Simulation summary

compound	symmetry	case	theory	result
CoCuAl5	Cm	+1.2% uniaxial deformation along [010]	DFT (r2SCAN)	lattice constant a 11.91 Å; lattice constant b 2.728 Å; lattice constant c 6.321 Å; density 4.296 g/cm³; mean distance to the nearest neighbour 2.511 Å; shortest distance from Al to its first shell of neighbours 2.467 Å
YCd2	P6/mmm	+4.5% biaxial strain in the (11-20) plane	DFT (PBE)	lattice constant a 5.067 Å; lattice constant c 3.656 Å; density 6.649 g/cm³; mean distance to the nearest neighbour 3.016 Å; shortest distance from Y to its first shell of neighbours 3.356 Å; longest distance from Y to its first shell of neighbours 3.656 Å